DFT results

At the r²SCAN level, AgPd4 (space group Immm) shows a reflectivity for light of wavelength 450 nm of 62 %, a reflectivity for light of wavelength 550 nm of 65 %, a reflectivity for light of wavelength 633 nm of 68 % and a reflectivity for light of wavelength 650 nm of 69 %. According to r²SCAN, AuPt5Zn4 (space group P4/mmm) has a Bader volume averaged over Pt sites of 17.9 Å3, a Bader volume averaged over Au sites of 16.6 Å3 and a Bader volume averaged over Zn sites of 10.0 Å3. At the r2SCAN+U level, Cs2Cu3SnF12 (space group R-3m) shows a ΔEf of -2.45 eV atom⁻¹. According to r²SCAN, MgPt2Sr2 (space group Immm) has a reflectivity for light of wavelength 450 nm of 38 %, a reflectivity for light of wavelength 550 nm of 42 %, a reflectivity for light of wavelength 633 nm of 51 % and a reflectivity for light of wavelength 650 nm of 52 %. According to r²SCAN, CuSn8Y4 (space group Pmm2) has a Sn 5p electron count per atom (filled states) of 2.8 and a centroid of the occupied Sn 5p PDOS (EF = 0) of -2.75 eV. According to r²SCAN, Co6Hf5Zn (space group Immm) has a Bader volume averaged over Hf sites of 13.5 Å3, a Bader volume averaged over Co sites of 16.6 Å3 and a Bader volume averaged over Zn sites of 14.2 Å3. According to r²SCAN, Hf3Pt12Sn (space group P4/mmm) has a real dielectric function ε1(633 nm) of 17 and an ε2 at 633 nm of 39. According to HSE06, ZnFeSnO4 (space group Imma) has a calculated Eg (direct) of 0.94 eV and a calculated band gap including spin-orbit coupling of 0.94 eV.